First-principles data

compound & theory & shortest Hf-C distance to the leaving ligand in the reactant [Å] & d$_{max}$(Hf-C) to the leaving ligand in the reactant [Å] & overall Wiberg-Mayer bond order between the leaving ligand and the rest of the complex & sum of Bader atomic charges over the leaving ligand in the reactant [e] & vertical bond dissociation energy, electronic energy only [kJ mol⁻¹] \\
\hline
gas-phase reaction HfCp2Me2 → HfCpMe2 + Cp & PBE0-D3(BJ) & 2.488 & 2.531 & 1.21 & -0.52 & 501 \\